[GGA-PBEsol] amorphous SiO2 with 4.1 OH per nm², band of the twist of CH2 bonded to C and Si (mixed with the rock of CH3 bonded to C; the higher in wavenumber of 2 such; one mode per cell) at the reacting site after the step O-H* + O-Si(nPr)Cl2* → (O)2Si(nPr)Cl* + HCl (earlier: Si(nPr)Cl3 binds at O-H and loses Cl as HCl), 1.5 nm² cell (remark: not checked against measurements; one small patch, and a learned potential made the glass; the product may have lower forms; rough, from few k-points): IR intensity per cell summed over both in-plane directions = 0.3 km/mol